Simulation summary

Task: estimate the r²SCAN result for Co substituting for Al at the coincidence interface of Al-terminated θ-CuAl2(001) with TiN(001) (1 solute per 0.72 nm², 1:4 surface unit cell match, twist angle 0°, TiN strain 0.3% and 0.3%) (remark: not checked against measurements; an idealized interface, with no sites tried inside the TiN).
Answer: E_seg^FS, substitutional solute from bulk CuAl2 to the CuAl2 fracture surface (negative = bound) -0.25 eV